Computed values

When AlSnF7 (aluminum tin fluoride) (Imma) (reaction: cathode_Li) is calculated with the RPA on a reaction (on r2SCAN's orbitals, with some energies from r2SCAN) (remark: from its rivals and with the correction of another form of a product), the average potential for lithium uptake down to 1.5 V in the random phase approximation is 3.23 V.